Computed values

At the HSE06 on r²SCAN geometries level, an In atom (bonded to 4 O and 1 H; to 5 O without the defect; 1.91 Å from the defect) at an O vacancy holding two H (charge +2; as one H on metal and a hydroxyl; the missing O was bonded to 1 In, 1 Ga and 1 Zn; nearest metals Zn at 1.9 Å, In at 2.1 Å, Ga at 2.7 Å, Zn at 3.4 Å and Zn at 3.4 Å) in low-density amorphous InGaZnO4 (5.53 g/cm³) (remark: such values missed their lab check, which had only other elements; a learned potential made the glass) shows a ¹¹⁵In C_Q of 276 MHz.